With PBE, we obtain for an aluminum-for-germanium substitution (AlGe) in RuGeS in Pmn2_1, orthorhombic (1 in 8) a lattice constant a of 2.972 Å, a length of lattice vector b of 5.377 Å, a unit cell dimension c of 6.080 Å, an avg. dopant–NN distance (4 neighbors) of 2.524 Å and a lattice volume change on a per-atom basis of 0.173 %.
Calculations on the VSiC2 (11-20) surface in R3m, rhombohedral (4.6 Å film) with PBEsol yield a surface energy of 2.30 J/m².